Calculated properties

[r2SCAN+rVV10] Mo2S2SeTe, sheet: optical absorption of the free-standing film at λ = 589 nm = 7.374 %, optical absorption of the free-standing film at λ = 193 nm = 14.33 %